Simulation summary

According to HSE06 (relaxed in HSE06) + transition-state theory with r2SCAN prefactors, amorphous gallium zinc oxide (Ga:Zn = 2:1 in atomic ratio) with interstitial hydrogen (simulation cell of 168 atoms, sample ID 1) (remark: a learned potential made the glass; the activation energy is too high, to judge by measurements) has a log10 of the defect's diffusivity in cm²/s (charge +1, at 100 °C) of -16.1 and a log10 of the defect's diffusivity in cm²/s (charge +1, at 200 °C) of -12.9.

At the HISS + transition-state theory with r2SCAN prefactors level, amorphous indium magnesium oxide (In:Mg = 5:1 in atomic ratio) with interstitial hydrogen (simulation cell of 145 atoms, sample ID 5) (remark: a learned potential made the glass; the activation energy is too high, to judge by measurements on In-Ga-Zn oxides) shows a log10 of the defect's diffusivity in cm²/s (charge +1, at 100 °C) of -16.7, a log10 of the defect's diffusivity in cm²/s (charge +1, at 200 °C) of -13.7, a log10 of the defect's diffusivity in cm²/s (charge +1, at 300 °C) of -11.7 and a log10 of the defect's diffusivity in cm²/s (charge +1, at 400 °C) of -10.3.

At the DD-PBE0 + transition-state theory with r2SCAN prefactors level, H_i in a-In-Sn-Zn-O (In:Sn:Zn = 4:1:1) (simulation cell of 150 atoms, sample ID 5) (remark: a learned potential made the glass; the activation energy is too high, to judge by measurements on In-Ga-Zn oxides) shows a log10 of the defect's diffusivity in cm²/s (charge +1, at 100 °C) of -17.9, a log10 of the defect's diffusivity in cm²/s (charge +1, at 200 °C) of -14.3, a log10 of the defect's diffusivity in cm²/s (charge +1, at 300 °C) of -12.1 and a log10 of the defect's diffusivity in cm²/s (charge +1, at 400 °C) of -10.5.

At the HSE06 + transition-state theory with r2SCAN prefactors level, interstitial hydrogen in low-density amorphous InGaZnO4 (5.53 g/cm³) (simulation cell of 168 atoms, sample ID 7) (remark: a learned potential made the glass; the activation energy is too high, to judge by measurements) shows a log10 of the defect's diffusivity in cm²/s (at 100 °C, Fermi level at the conduction band minimum, with trapping at charge -1) of -16.3, a log10 of the defect's diffusivity in cm²/s (at 200 °C, Fermi level at the conduction band minimum, with trapping at charge -1) of -13.0, a log10 of the defect's diffusivity in cm²/s (at 300 °C, Fermi level at the conduction band minimum, with trapping at charge -1) of -11.0 and a log10 of the defect's diffusivity in cm²/s (at 400 °C, Fermi level at the conduction band minimum, with trapping at charge -1) of -9.5.